Crystal; System; Theory; Remark; a_iso (139La, atom with the most spin, q = +2) [MHz]
oxygen-vacancy–hydrogen complex near the interface of an amorphous La2O3 film on amorphous SiO2; distance from interface 1 into the amorphous La2O3: 3.1 Å; DFT-HSE06; "one site in one model; the passivant doesn't stay bonded at the defect; its depth differs with its charge; this method missed its lab check"; 508.4